First-principles data

At the DFT-r2SCAN level, Sc3TiO6 (space group #189) shows an enthalpy of formation of -3.43 eV/atom.
At the DFT-PBEsol level, PtPdSi2 (space group #11) (biaxial ε∥ = -3%, (001) plane) shows a maximum first-shell Si–neighbour separation r_max of 2.725 Å and a strain component in the direction normal to (001) of 3.149 %.